Computed values

Within rev-vdW-DF2, CH2NH2* on Ir(111) is found to have a shortest adsorbate-to-substrate C–Ir bond distance of 2.11 Å, a shortest adsorbate-to-substrate N–Ir bond distance of 2.13 Å, a C-H bond length of the adsorbed species of 1.10 Å, a C-N bond length of the adsorbed species of 1.50 Å and a longest N–H bond in the adsorbed species of 1.03 Å.
Within rev-vdW-DF2, cyclo-C(CHCH2)CHCHCHCH adsorbed on the Al/Ir-terminated IrAl(110) surface is found to have a shortest adsorbate-to-substrate C–Ir bond distance of 2.21 Å, a shortest adsorbate-to-substrate C–Al bond distance of 2.34 Å and a largest C-C bond length inside the adsorbate of 1.51 Å.